crystal & system & method & remark & decadic logarithm of the molecular desorption rate constant in s⁻¹ at 150 °C & decadic logarithm of the molecular desorption rate constant in s⁻¹ at 250 °C & decadic logarithm of the molecular desorption rate constant in s⁻¹ at 350 °C & decadic logarithm of the molecular desorption rate constant in s⁻¹ at 450 °C \\
\hline
a-SiO$_2$ slab with 4.1 surface OH per nm² & H2 adsorbed on a full inhibitor layer of trimethoxy(phenyl)silane (bound by SiPh(OMe)3 + H* → SiC8H11O2* + CH4O; 2.1 per nm²), 1.45 nm² cell & transition-state theory on rev-vdW-DF2//r2SCAN+rVV10 & r2SCAN+rVV10 missed its lab check on layers' densities and losses; one patch of a glass that a learned potential made; the slab has a lower form & 12.5 & 12.4 & 12.3 & 12.2 \\